Task: estimate the HSE06 result for Si on N's site next to interstitial O in beta-Si3N4 (P63/m) (charge 0, spin 1/2, on the N site with 3 Si at a mean 1.74 Å, about C1 symmetry, nucleus: N with 3 Si at 1.72 to 1.75 Å, 3.33 Å from the atom with the most spin) (remark: this charge is never the stable one).
Answer: ¹⁴N principal hyperfine coupling constant (smallest in magnitude) 2.42 MHz, ¹⁴N A-tensor eigenvalue of intermediate magnitude 2.45 MHz, A(¹⁴N) principal value (largest in magnitude) 6.00 MHz and core contribution to A_iso(¹⁴N) -1.02 MHz

Q: What does HSE06 give for C_N-H_i in wurtzite aluminum nitride (No. 186) (charge -1, spin 1/2, about Cs symmetry, nucleus: N with 4 Al at 1.87 to 1.90 Å, 2.62 Å from the atom with the most spin) (remark: this charge is never the stable one)?
A: The ¹⁴N principal hyperfine coupling constant (smallest in magnitude) is 6.53 MHz, the ¹⁴N A-tensor eigenvalue of intermediate magnitude is 6.57 MHz, the A(¹⁴N) principal value (largest in magnitude) is 11.4 MHz and the core contribution to A_iso(¹⁴N) is -1.30 MHz.

Task: estimate the HSE06 result for the point defect Ga_N in alpha-gallium nitride (charge +2, spin 1, about C3v symmetry, nucleus: N with 4 Ga at 1.89 to 2.00 Å, 3.15 Å from the atom with the most spin, mean of 3 alike).
Answer: ¹⁴N principal hyperfine coupling constant (smallest in magnitude) 1.00 MHz, ¹⁴N A-tensor eigenvalue of intermediate magnitude 1.03 MHz, A(¹⁴N) principal value (largest in magnitude) 1.80 MHz and core contribution to A_iso(¹⁴N) -0.15 MHz

Task: estimate the HSE06 result for the point defect Cu_Si in sinoite (disilicon dinitride oxide) (charge +1, spin 2, about C1 symmetry, nucleus: N with 2 Si at 1.74 to 1.75 Å and 1 Cu at 1.97 Å, 1.97 Å from the atom with the most spin).
Answer: ¹⁴N principal hyperfine coupling constant (smallest in magnitude) 1.34 MHz, ¹⁴N A-tensor eigenvalue of intermediate magnitude 5.06 MHz, A(¹⁴N) principal value (largest in magnitude) 29.5 MHz and core contribution to A_iso(¹⁴N) -10.2 MHz